DFT results

PET-OMAD-S (machine-learned potential) run on LiLaP2O7 [#119] (remark: doubtful: it relaxed to a cell whose proportions differ from the given one's by over 8%) finished: cell volume per atom = 10.9 Å3/atom
optB88-vdW run on Fe2CoPt3Ni2 intermetallic [#47] finished: density of electronic states g(E) within roughly 0.2 eV on either side of the Fermi level = 0.683 states/eV per atom, spin polarization around the Fermi energy = -44.08 %, largest single-site spin moment (m_max) = 2.929 μ_B